| compound | space group | theory | shear modulus [GPa] | Young's modulus (Y) [GPa] | ν | calculated density [g/cm3] | K [GPa] | universal elastic anisotropy index |
|---|---|---|---|---|---|---|---|---|
| VRuRh2 | P4/mmm | r2SCAN | 167 | 419 | 0.26 | 11.1 | 288 | 0.63 |
| Sc5NbRu6 | Immm | r2SCAN | 74.4 | 195 | 0.31 | 7.92 | 168 | 0.40 |
| Y4PdPt5 | C2/m | r2SCAN | 40.4 | 110 | 0.36 | 11.7 | 125 | 0.79 |
| BaPdAl | P213 | r2SCAN | 10.8 | 30.2 | 0.39 | 5.40 | 47.9 | 0.04 |